Compound & Symmetry & Case & measured & Functional & EA [eV] \\
\hline
stishovite (SiO2) & P42/mnm & (100) surface, 10.5 Å film & SiO2 (amorphous): electron affinity 0.9 eV (300 K, approximate) & PBEsol & 3.90 \\